Relaxed structures from a DFT study of these cases:
- a 2-atom Re cluster on α-cristobalite SiO2(101) with 2.4 OSiMe3 and 2.4 OH per nm²
- a single Re adatom on α-cristobalite SiO2(101) with 2.4 OSiMe3 and 2.4 OH per nm²
- a 3-atom Re cluster on α-cristobalite SiO2(101) with 2.4 OSiMe3 and 2.4 OH per nm²
- a 4-atom Re cluster on α-cristobalite SiO2(101) with 2.4 OSiMe3 and 2.4 OH per nm²
- a 5-atom Re cluster on α-cristobalite SiO2(101) with 2.4 OSiMe3 and 2.4 OH per nm²
- a 6-atom Re cluster on α-cristobalite SiO2(101) with 2.4 OSiMe3 and 2.4 OH per nm²

They can include metastable forms and reference structures, such as a clean host or a free molecule. Learned potentials proposed many of the starting structures, and made any amorphous part.

A slab (C12H48O64Re5Si36, net moment 1 μB), relaxed in r2SCAN+rVV10 with the first 40 atoms held:
165
Lattice="12.8567 0 0 -2.0524 12.6918 0 0 0 30.6" pbc="T T F"
H 7.08 2.814 2
H 3.353 5.987 2
H -0.375 9.16 2
H 8.755 12.333 2
H 1.73 0.184 2.474
H 10.859 3.357 2.474
H 7.132 6.53 2.474
H 3.405 9.703 2.474
O 5.86 1.102 3.332
O 2.133 4.275 3.332
O 11.262 7.448 3.332
O 7.535 10.621 3.332
Si 6.589 2.542 3.355
Si 2.862 5.715 3.355
Si -0.866 8.888 3.355
Si 8.264 12.061 3.355
Si 2.254 0.294 3.843
O 9.266 0.518 3.774
Si 11.383 3.467 3.843
O 5.539 3.691 3.774
Si 7.656 6.64 3.843
O 1.812 6.864 3.774
Si 3.929 9.813 3.843
O 10.942 10.037 3.774
O 0 2.816 3.898
O 9.129 5.989 3.898
O 5.402 9.162 3.898
O 1.675 12.335 3.898
Si 5.232 0.017 4.345
O 2.383 1.84 4.29
Si 1.505 3.19 4.345
O 11.512 5.013 4.29
Si 10.634 6.363 4.345
O 7.785 8.186 4.29
Si 6.907 9.536 4.345
O 4.058 11.358 4.29
O 7.806 2.577 4.414
O 4.078 5.75 4.414
O 0.351 8.923 4.414
O 9.48 12.096 4.414
Si 9.104 1.724 4.836
Si 5.377 4.893 4.846
Si 1.646 8.069 4.84
Si 10.779 11.231 4.847
O 10.414 2.669 4.867
O 6.681 5.847 4.865
O 2.956 9.014 4.865
O -0.78 12.196 4.867
O 5.248 0.627 5.833
O 1.571 3.842 5.83
O 6.903 10.154 5.849
O 10.697 6.973 5.851
O 8.896 1.139 6.323
O 5.193 4.292 6.33
O 1.404 7.485 6.319
O 10.592 10.59 6.315
O 0.542 1.882 7.171
Si 4.865 0.18 7.337
Si 1.174 3.368 7.316
O 9.628 5.069 7.25
O 5.897 8.249 7.331
O 2.225 11.37 7.329
Si 10.295 6.54 7.359
Si 6.537 9.73 7.37
O 11.127 0.629 7.645
O 3.644 6.927 7.57
O 7.389 3.781 7.742
Si 2.144 7.497 7.75
O -0.05 10.07 7.706
Si 9.619 1.194 7.76
Si 5.873 4.332 7.795
Si -1.559 10.62 7.774
O 3.757 1.203 7.905
O 0.029 4.309 7.957
O 9.206 7.557 7.975
O 5.455 10.741 8.034
Si 12.632 0.855 8.134
O 6.2 0.315 8.232
O 2.425 3.393 8.326
Si 8.879 4.085 8.291
Si 5.073 7.218 8.267
O 7.854 9.784 8.291
O -1.498 12.169 8.255
O 9.697 2.69 8.362
O 5.913 5.842 8.381
O 11.574 6.524 8.355
O 2.216 8.978 8.4
Si 1.409 10.396 8.35
O 1.331 6.508 8.726
O 8.797 0.251 8.764
O 5.015 3.389 8.771
O 10.418 9.743 8.786
Si 3.671 2.499 8.863
Si -0.025 5.649 8.875
Si 9.057 8.887 8.9
Si 5.347 12.131 8.855
O -0.192 1.491 9.682
H -0.368 2.437 9.802
O 8.908 4.674 9.8
O 4.89 7.768 9.78
O 1.323 11.07 9.795
H 4.35 8.555 9.904
H 8.422 5.478 10.007
H 7.46 2.279 10.347
O 3.45 2.036 10.38
O -0.131 5.186 10.417
O 8.74 8.458 10.404
O 5.072 11.909 10.424
H 6.163 9.806 10.731
H 2.812 5.054 10.779
H 0.833 8.107 10.839
H 5.846 2.013 11.002
H 6.691 6.306 11.105
H -1.334 9.032 11.073
C 6.909 1.953 11.233
H 10.419 6.985 11.228
H 4.47 4.682 11.257
Re 0.24 11.563 11.333
Re 0.616 0.48 11.446
H 9.699 1.188 11.497
H 0.577 3.136 11.61
C 3.422 4.59 11.56
H 7.704 12.072 11.636
Si 7.411 0.231 11.701
C 0.955 7.494 11.733
C 6.4 9.488 11.741
Si 3.002 2.783 11.813
H 1.993 7.147 11.758
Si 7.876 8.364 11.82
Si -0.222 6.045 11.852
C 9.294 0.319 12.024
H 7.132 2.669 12.029
C 10.838 6.407 12.047
C 7.29 6.596 11.974
C 1.218 2.393 12.107
H 10.327 5.44 12.09
H 8.102 5.881 12.115
H 5.517 8.993 12.15
H 6.586 10.378 12.341
Re -0.651 9.773 12.383
H 3.301 5.175 12.475
H 0.867 8.133 12.647
Re 9.642 12.442 12.592
H -0.215 12.586 12.734
H 6.633 6.514 12.844
H 3.448 11.981 12.91
H 10.641 6.934 12.98
H 9.441 0.42 13.113
C 4 2.11 13.229
H 5.043 2.425 13.201
H 1.033 2.483 13.18
C 4.476 12.242 13.178
H 3.96 1.02 13.259
C 8.832 8.926 13.308
H 1.292 4.81 13.448
C 0.254 5.129 13.397
Re 10.282 10.41 13.411
H -0.384 4.269 13.598
H 4.955 11.341 13.564
H 9.338 8.095 13.82
H 6.483 0.285 13.984
H 8.066 9.316 14.005
H 3.567 2.475 14.165
H 0.09 5.852 14.205
H 10.897 10.78 14.926

A slab (C12H48O64Re5Si36, net moment 1 μB), relaxed in PBEsol with the first 40 atoms held:
165
Lattice="12.8567 0 0 -2.0524 12.6918 0 0 0 30.6" pbc="T T F"
H 7.08 2.814 2
H 3.353 5.987 2
H -0.375 9.16 2
H 8.755 12.333 2
H 1.73 0.184 2.474
H 10.859 3.357 2.474
H 7.132 6.53 2.474
H 3.405 9.703 2.474
O 5.86 1.102 3.332
O 2.133 4.275 3.332
O 11.262 7.448 3.332
O 7.535 10.621 3.332
Si 6.589 2.542 3.355
Si 2.862 5.715 3.355
Si -0.866 8.888 3.355
Si 8.264 12.061 3.355
Si 2.254 0.294 3.843
O 9.266 0.518 3.774
Si 11.383 3.467 3.843
O 5.539 3.691 3.774
Si 7.656 6.64 3.843
O 1.812 6.864 3.774
Si 3.929 9.813 3.843
O 10.942 10.037 3.774
O 0 2.816 3.898
O 9.129 5.989 3.898
O 5.402 9.162 3.898
O 1.675 12.335 3.898
Si 5.232 0.017 4.345
O 2.383 1.84 4.29
Si 1.505 3.19 4.345
O 11.512 5.013 4.29
Si 10.634 6.363 4.345
O 7.785 8.186 4.29
Si 6.907 9.536 4.345
O 4.058 11.358 4.29
O 7.806 2.577 4.414
O 4.078 5.75 4.414
O 0.351 8.923 4.414
O 9.48 12.096 4.414
Si 9.106 1.72 4.85
Si 1.651 8.068 4.849
O 10.416 2.673 4.882
Si 5.379 4.891 4.857
O 6.688 5.846 4.883
O 2.963 9.016 4.882
Si 10.781 11.235 4.865
O -0.767 12.192 4.881
O 10.673 6.998 5.842
O 5.281 0.624 5.854
O 1.52 3.797 5.862
O 6.941 10.15 5.857
O 8.888 1.121 6.336
O 1.419 7.479 6.337
O 5.177 4.299 6.354
O 10.589 10.645 6.366
O 9.684 5.025 7.248
O 0.563 1.847 7.337
Si 10.304 6.521 7.346
O 5.936 8.192 7.276
O 2.186 11.371 7.281
Si 4.89 0.162 7.361
Si 1.169 3.349 7.385
Si 6.549 9.69 7.364
O 11.138 0.581 7.644
O 3.668 6.92 7.617
O 7.41 3.775 7.698
Si 9.629 1.145 7.776
Si 5.892 4.322 7.811
Si 2.165 7.502 7.774
O -0.076 10.094 7.773
Si -1.591 10.658 7.846
O 3.78 1.176 7.968
O 9.177 7.498 7.988
O 5.437 10.677 8.014
O 0.057 4.324 8.061
O 6.186 0.225 8.33
Si 12.582 0.872 8.334
O 2.49 3.434 8.321
Si 8.898 4.05 8.285
O 11.612 6.586 8.292
Si 5.116 7.216 8.282
O 7.836 9.737 8.345
Si 1.419 10.396 8.336
O 9.698 2.646 8.396
O 5.932 5.823 8.441
O 2.245 8.998 8.405
O -1.535 12.157 8.473
O 8.8 0.196 8.782
O 5.071 3.359 8.819
O 1.355 6.543 8.784
O 10.407 9.706 8.836
Si 3.693 2.505 8.891
Si -0.03 5.709 8.917
Si 9.049 8.829 8.915
Si 5.371 12.038 8.908
O 12.453 1.483 9.837
O 8.888 4.66 9.794
O 4.999 7.835 9.786
O 1.439 10.997 9.846
H 12.083 2.379 9.916
H 8.463 5.526 9.916
H 4.56 8.701 9.862
H 0.882 11.768 10.04
O 3.432 2.059 10.423
O 8.768 8.37 10.437
H 0.047 8.533 10.437
O -0.262 5.408 10.486
O 5.18 11.678 10.469
H 7.685 2.131 10.839
H 11.207 8.207 10.865
H 5.968 1.718 11.063
C -0.616 8.164 11.236
H 4.022 5.024 11.292
H 9.902 0.247 11.513
C 6.966 1.651 11.522
H 0.958 3.727 11.457
H 2.354 6.921 11.517
H 6.996 5.954 11.555
H 6.489 9.949 11.578
H 5.354 3.974 11.842
Si -0.079 6.476 11.79
Si 3.212 2.763 11.918
Si 8.131 8.114 11.942
Si 5.414 12.579 11.873
C 4.308 4.262 12.034
H 5.7 8.416 12.006
H 0.888 2.069 12.139
H 8.685 5.651 12.079
H -0.517 8.878 12.083
C 1.405 3.045 12.197
C 7.809 6.303 12.215
C 6.565 9.062 12.222
C 1.692 6.599 12.337
C 7.221 12.599 12.351
H 6.965 2.242 12.453
H 7.601 11.626 12.696
H 2.085 5.666 12.765
H 3.149 0.529 12.902
H 10.675 5.694 12.904
H 9.584 9.79 12.948
H 3.302 11.709 12.893
H 4.254 4.731 13.03
H 1.728 7.382 13.127
H 10.333 8.071 13.14
H 9.409 0.623 13.181
H 4.796 1.216 13.222
C 3.729 1.484 13.206
H 1.229 3.456 13.205
C 11.741 5.778 13.172
H 7.449 6.168 13.25
C 9.417 8.681 13.215
C 4.365 11.771 13.179
H 6.5 9.39 13.272
H 4.702 10.739 13.363
H -0.765 4.772 13.45
H -1.022 6.424 14.063
H 4.431 12.311 14.138
H 3.44 1.92 14.199
H 8.925 8.55 14.205
Re -1.87 12.383 14.172
Re 0.137 10.383 14.4
Re 2.36 0.037 14.606
Re 10.671 10.178 14.561
Re 1.386 8.939 15.529

A slab (C12H48O64Re5Si36, net moment 3 μB), relaxed in rev-vdW-DF2 with the first 40 atoms held:
165
Lattice="12.8567 0 0 -2.0524 12.6918 0 0 0 30.6" pbc="T T F"
H 7.08 2.814 2
H 3.353 5.987 2
H -0.375 9.16 2
H 8.755 12.333 2
H 1.73 0.184 2.474
H 10.859 3.357 2.474
H 7.132 6.53 2.474
H 3.405 9.703 2.474
O 5.86 1.102 3.332
O 2.133 4.275 3.332
O 11.262 7.448 3.332
O 7.535 10.621 3.332
Si 6.589 2.542 3.355
Si 2.862 5.715 3.355
Si -0.866 8.888 3.355
Si 8.264 12.061 3.355
Si 2.254 0.294 3.843
O 9.266 0.518 3.774
Si 11.383 3.467 3.843
O 5.539 3.691 3.774
Si 7.656 6.64 3.843
O 1.812 6.864 3.774
Si 3.929 9.813 3.843
O 10.942 10.037 3.774
O 0 2.816 3.898
O 9.129 5.989 3.898
O 5.402 9.162 3.898
O 1.675 12.335 3.898
Si 5.232 0.017 4.345
O 2.383 1.84 4.29
Si 1.505 3.19 4.345
O 11.512 5.013 4.29
Si 10.634 6.363 4.345
O 7.785 8.186 4.29
Si 6.907 9.536 4.345
O 4.058 11.358 4.29
O 7.806 2.577 4.414
O 4.078 5.75 4.414
O 0.351 8.923 4.414
O 9.48 12.096 4.414
Si 9.105 1.718 4.855
O 10.418 2.672 4.893
Si 5.378 4.889 4.863
O 6.69 5.846 4.893
Si 1.649 8.065 4.856
O 2.965 9.016 4.892
Si 10.78 11.231 4.874
O -0.766 12.192 4.892
O 10.676 7.015 5.837
O 5.274 0.631 5.854
O 1.515 3.805 5.864
O 6.938 10.161 5.857
O 8.879 1.106 6.337
O 1.41 7.461 6.339
O 5.171 4.279 6.354
O 10.586 10.625 6.373
O 9.62 5.056 7.225
O 0.497 1.875 7.337
Si 10.246 6.555 7.333
O 5.856 8.221 7.258
O 2.105 11.401 7.278
Si 4.825 0.191 7.353
Si 1.115 3.377 7.385
Si 6.484 9.718 7.354
O 11.108 0.532 7.687
O 7.392 3.724 7.733
O 3.636 6.863 7.663
Si 9.609 1.139 7.785
Si 5.882 4.311 7.817
Si 2.144 7.493 7.786
O -0.107 10.041 7.84
O 3.707 1.23 7.91
O 9.107 7.557 7.92
Si -1.615 10.647 7.868
O -0.009 4.373 8.02
O 5.36 10.731 7.951
Si 12.564 0.865 8.345
Si 8.891 4.05 8.28
O 11.526 6.622 8.324
Si 5.1 7.205 8.282
O 6.098 0.26 8.361
O 9.723 2.658 8.37
O 2.413 3.467 8.364
O 5.963 5.832 8.407
O 2.267 9.007 8.378
O 7.739 9.767 8.383
Si 1.403 10.39 8.352
O -1.514 12.165 8.456
O 8.728 0.232 8.791
O 5.017 3.388 8.827
O 1.285 6.581 8.804
Si 3.637 2.528 8.885
Si -0.1 5.736 8.916
Si 8.971 8.848 8.909
O 10.325 9.744 8.861
Si 5.299 12.062 8.895
O 8.908 4.671 9.79
O 5.01 7.814 9.797
O 12.454 1.464 9.86
H 8.49 5.539 9.916
H 4.529 8.652 9.914
O 1.465 10.982 9.87
H 12.028 2.33 9.976
H 0.913 11.747 10.106
O 3.402 2.039 10.413
O 8.685 8.312 10.408
H -0.049 8.55 10.404
O -0.325 5.42 10.486
O 5.126 11.668 10.454
H 7.759 2.132 10.766
H 11.13 8.206 10.867
H 6.035 1.763 10.995
H 3.955 5.076 11.124
C -0.69 8.188 11.222
H 9.92 0.152 11.386
H 2.314 6.836 11.402
C 7.029 1.681 11.456
H 0.919 3.689 11.456
H 6.3 9.824 11.455
H 6.945 5.909 11.577
H 5.315 4.074 11.68
Si -0.127 6.503 11.781
Si 5.431 12.593 11.836
Si 3.212 2.811 11.886
C 4.271 4.351 11.889
Si 8.043 8.1 11.926
H -0.588 8.914 12.05
H 8.623 5.646 12.14
H 0.903 2.059 12.183
C 1.397 3.043 12.205
C 7.738 6.287 12.244
H 5.601 8.354 12.16
C 6.46 9.037 12.203
C 1.668 6.649 12.273
C 7.258 12.55 12.255
H 7.04 2.29 12.375
H 7.607 11.568 12.6
H 2.045 5.771 12.811
H 9.619 9.769 12.843
H 4.239 4.861 12.865
H 10.658 5.704 12.936
H 1.754 7.523 12.948
H 3.316 11.775 12.864
H 3.292 0.652 13.015
H 9.518 0.581 13.061
C 3.82 1.64 13.233
H 1.23 3.481 13.202
C 11.723 5.798 13.192
H 10.203 8.078 13.208
C 9.322 8.737 13.176
H 6.474 9.506 13.199
C 4.368 11.848 13.178
H 4.9 1.458 13.261
H 7.362 6.177 13.275
H 4.694 10.828 13.426
H -0.771 4.794 13.461
H -1.04 6.439 14.085
H 4.409 12.44 14.107
H 3.503 2.092 14.197
H 8.817 8.761 14.162
Re 10.876 10.155 14.611
Re 0.34 10.35 14.736
Re 0.587 12.679 14.831
Re -1.629 12.35 14.957
Re 1.736 8.781 15.552

A slab (C12H48O64Re5Si36, net moment 1 μB), relaxed in PBEsol with the first 40 atoms held:
165
Lattice="12.8567 0 0 -2.0524 12.6918 0 0 0 30.6" pbc="T T F"
H 7.08 2.814 2
H 3.353 5.987 2
H -0.375 9.16 2
H 8.755 12.333 2
H 1.73 0.184 2.474
H 10.859 3.357 2.474
H 7.132 6.53 2.474
H 3.405 9.703 2.474
O 5.86 1.102 3.332
O 2.133 4.275 3.332
O 11.262 7.448 3.332
O 7.535 10.621 3.332
Si 6.589 2.542 3.355
Si 2.862 5.715 3.355
Si -0.866 8.888 3.355
Si 8.264 12.061 3.355
Si 2.254 0.294 3.843
O 9.266 0.518 3.774
Si 11.383 3.467 3.843
O 5.539 3.691 3.774
Si 7.656 6.64 3.843
O 1.812 6.864 3.774
Si 3.929 9.813 3.843
O 10.942 10.037 3.774
O 0 2.816 3.898
O 9.129 5.989 3.898
O 5.402 9.162 3.898
O 1.675 12.335 3.898
Si 5.232 0.017 4.345
O 2.383 1.84 4.29
Si 1.505 3.19 4.345
O 11.512 5.013 4.29
Si 10.634 6.363 4.345
O 7.785 8.186 4.29
Si 6.907 9.536 4.345
O 4.058 11.358 4.29
O 7.806 2.577 4.414
O 4.078 5.75 4.414
O 0.351 8.923 4.414
O 9.48 12.096 4.414
Si 9.108 1.721 4.851
O 10.42 2.67 4.883
Si 5.379 4.892 4.86
O 6.688 5.846 4.881
Si 1.651 8.068 4.852
O 2.961 9.02 4.881
Si 10.781 11.233 4.861
O -0.772 12.197 4.885
O 10.697 7.012 5.829
O 5.246 0.594 5.866
O 1.495 3.807 5.856
O 6.96 10.158 5.851
O 8.909 1.13 6.347
O 1.421 7.484 6.34
O 5.179 4.308 6.359
O 10.579 10.642 6.359
O 9.584 5.082 7.195
O 5.753 8.308 7.249
Si 10.211 6.575 7.311
Si 6.472 9.755 7.347
Si 4.794 0.253 7.391
O 0.497 1.926 7.385
Si 1.105 3.444 7.387
O 2.032 11.491 7.43
O 3.59 6.907 7.743
O 11.086 0.629 7.801
Si 9.574 1.224 7.82
O 7.36 3.796 7.791
Si 5.861 4.403 7.832
Si 2.11 7.56 7.805
O 9.059 7.591 7.819
O 3.74 1.374 7.895
O -0.145 10.036 7.865
Si -1.657 10.604 7.858
O 5.393 10.841 7.888
O -0.021 4.441 7.998
Si 12.586 0.871 8.322
O 2.397 3.562 8.347
Si 8.864 4.132 8.301
O 11.457 6.643 8.341
Si 5.063 7.285 8.308
O 6.085 0.323 8.373
O 9.687 2.735 8.384
O 5.951 5.93 8.376
O 2.239 9.075 8.373
O 7.694 9.751 8.408
Si 1.33 10.429 8.445
O -1.577 12.132 8.463
O 8.694 0.331 8.834
O 1.207 6.682 8.811
O 10.277 9.708 8.825
Si 3.624 2.646 8.894
O 4.983 3.529 8.87
Si -0.142 5.791 8.911
Si 8.923 8.805 8.9
Si 5.289 12.122 8.877
O 8.949 4.756 9.793
O 5.032 7.883 9.821
O -0.161 1.318 9.921
H 8.506 5.6 9.997
H 4.627 8.756 9.959
O 1.315 10.994 9.959
H 12.269 2.104 10.303
O 8.685 8.169 10.348
O 3.338 2.166 10.398
O 5.098 11.639 10.409
O -0.343 5.442 10.474
H -0.292 8.538 10.487
H 0.482 11.139 10.49
H 7.336 2.063 10.91
H 10.943 8.142 11.097
H 5.651 1.552 11.164
H 6.691 6.004 11.224
Re -1.893 12.264 11.292
H 2.182 7.036 11.43
C -0.843 8.145 11.357
H 6.466 9.8 11.426
H 0.947 3.762 11.549
C 6.663 1.519 11.594
H 9.583 0.585 11.669
H 4.002 4.914 11.848
Si -0.197 6.447 11.825
Si 8.102 7.971 11.923
Si 5.2 12.471 11.856
Si 3.111 2.607 11.984
H 8.204 5.434 12.018
C 7.432 6.219 12.014
H 5.312 3.771 12.207
H -0.591 8.876 12.186
H 3.612 0.196 12.25
H 0.728 2.14 12.34
C 1.345 3.062 12.301
C 1.594 6.669 12.286
C 6.649 9.096 12.252
H 7.407 11.533 12.31
C 4.26 4.007 12.419
H 5.734 8.499 12.392
C 7.005 12.602 12.373
H 6.657 2.065 12.551
H 2.053 5.739 12.651
H 3.201 11.32 12.751
Re 9.314 11.982 12.835
H 10.699 5.329 12.874
Re 10.547 10.024 12.878
Re -0.307 12.007 12.922
C 3.483 1.043 12.977
H 6.895 6.14 12.975
H 1.667 7.421 13.089
C 9.457 8.221 13.148
C 4.225 11.512 13.111
C 11.732 5.562 13.174
H 10.101 7.326 13.191
H 6.85 9.671 13.171
H 1.265 3.542 13.291
H 4.7 10.538 13.302
H 9.106 0.314 13.406
H -0.62 4.609 13.396
H 4.17 4.257 13.49
H 4.396 1.051 13.594
H 2.619 0.923 13.728
H 11.7 6.155 14.101
H 8.946 8.296 14.128
H 4.159 12.052 14.069
Re -1.877 11.633 14.555
H 11.183 9.877 14.728

A slab (C12H48O64Re5Si36, net moment 1 μB), relaxed in rev-vdW-DF2 with the first 40 atoms held:
165
Lattice="12.8567 0 0 -2.0524 12.6918 0 0 0 30.6" pbc="T T F"
H 7.08 2.814 2
H 3.353 5.987 2
H -0.375 9.16 2
H 8.755 12.333 2
H 1.73 0.184 2.474
H 10.859 3.357 2.474
H 7.132 6.53 2.474
H 3.405 9.703 2.474
O 5.86 1.102 3.332
O 2.133 4.275 3.332
O 11.262 7.448 3.332
O 7.535 10.621 3.332
Si 6.589 2.542 3.355
Si 2.862 5.715 3.355
Si -0.866 8.888 3.355
Si 8.264 12.061 3.355
Si 2.254 0.294 3.843
O 9.266 0.518 3.774
Si 11.383 3.467 3.843
O 5.539 3.691 3.774
Si 7.656 6.64 3.843
O 1.812 6.864 3.774
Si 3.929 9.813 3.843
O 10.942 10.037 3.774
O 0 2.816 3.898
O 9.129 5.989 3.898
O 5.402 9.162 3.898
O 1.675 12.335 3.898
Si 5.232 0.017 4.345
O 2.383 1.84 4.29
Si 1.505 3.19 4.345
O 11.512 5.013 4.29
Si 10.634 6.363 4.345
O 7.785 8.186 4.29
Si 6.907 9.536 4.345
O 4.058 11.358 4.29
O 7.806 2.577 4.414
O 4.078 5.75 4.414
O 0.351 8.923 4.414
O 9.48 12.096 4.414
Si 9.105 1.718 4.857
O 10.421 2.669 4.894
Si 5.379 4.889 4.868
O 6.69 5.847 4.891
Si 1.649 8.066 4.856
O 2.964 9.018 4.891
Si 10.779 11.228 4.869
O -0.771 12.196 4.895
O 10.683 7.025 5.829
O 5.25 0.614 5.861
O 1.495 3.832 5.85
O 6.967 10.162 5.855
O 8.885 1.112 6.346
O 1.405 7.47 6.34
O 5.187 4.287 6.365
O 10.578 10.598 6.355
O 9.551 5.099 7.195
O 5.742 8.299 7.228
O 0.427 1.959 7.337
Si 10.182 6.599 7.311
Si 6.446 9.759 7.342
Si 4.759 0.26 7.373
Si 1.064 3.466 7.373
O 1.995 11.491 7.371
O 3.582 6.873 7.731
O 11.064 0.56 7.783
Si 9.563 1.19 7.818
O 7.358 3.756 7.84
Si 5.856 4.375 7.849
Si 2.108 7.551 7.801
O 9.029 7.618 7.831
O 3.688 1.379 7.86
O -0.152 10 7.905
Si -1.654 10.609 7.86
O 5.348 10.845 7.854
O -0.064 4.476 7.97
Si 12.569 0.865 8.282
Si 8.88 4.107 8.302
Si 5.058 7.267 8.288
O 2.267 9.077 8.349
O 6.033 0.321 8.386
O 9.719 2.714 8.358
O 2.343 3.567 8.358
O 5.958 5.917 8.374
O 11.422 6.677 8.354
O 7.643 9.762 8.443
Si 1.341 10.426 8.425
O -1.521 12.166 8.367
O 8.654 0.327 8.838
O 1.189 6.699 8.819
O 10.247 9.75 8.843
Si 3.573 2.636 8.887
O 4.942 3.519 8.875
Si -0.171 5.814 8.907
Si 8.898 8.838 8.915
Si 5.246 12.113 8.868
O 9.006 4.735 9.799
O 5.015 7.888 9.799
O -0.215 1.362 9.877
H 4.568 8.743 9.926
O 1.382 11.004 9.94
H 8.638 5.621 9.96
H 12.13 2.123 10.207
O 3.282 2.125 10.383
O 8.673 8.181 10.374
H 0.573 11.276 10.447
O 5.059 11.603 10.395
O -0.37 5.464 10.473
H -0.23 8.575 10.461
H 7.338 2.02 10.873
H 5.617 1.587 10.986
H 10.989 8.223 11.016
H 6.608 5.939 11.075
C -0.811 8.191 11.315
H 2.219 6.945 11.376
Re -1.98 12.434 11.42
C 6.583 1.52 11.502
H 0.939 3.838 11.485
H 6.473 9.87 11.472
H 3.957 4.981 11.563
H 9.521 0.228 11.725
Si -0.189 6.486 11.81
Si 5.041 12.453 11.84
Si 3.093 2.685 11.949
C 7.28 6.158 11.916
Si 7.951 7.906 11.867
H 5.29 3.885 11.969
H 8.045 5.371 11.984
H -0.579 8.916 12.144
C 4.248 4.135 12.206
H 5.585 8.515 12.209
C 6.536 9.067 12.216
C 1.334 3.176 12.267
C 1.608 6.737 12.269
H 3.685 0.329 12.408
H 6.52 2.081 12.447
H 0.697 2.276 12.354
H 2.974 11.27 12.541
C 6.788 12.571 12.545
H 2.048 5.883 12.799
H 6.669 6.091 12.832
H 10.672 5.444 12.879
H 1.676 7.618 12.929
Re 10.577 10.157 12.907
H 7.061 11.556 12.907
Re 9.213 12.091 12.936
H 10.217 7.622 12.976
C 3.953 11.481 13
Re -0.355 12.051 13.032
C 3.5 1.214 13.057
H 1.279 3.704 13.233
C 11.709 5.653 13.18
C 9.234 8.03 13.23
H 6.673 9.518 13.211
H 4.423 10.514 13.23
H 4.206 4.485 13.25
H 8.845 0.606 13.375
H -0.68 4.688 13.421
H 4.379 1.314 13.71
H 2.621 1.071 13.765
H 9.244 9.062 13.767
H 3.785 12.008 13.95
H 11.694 6.26 14.098
H 8.904 7.42 14.091
Re 10.917 11.67 14.646
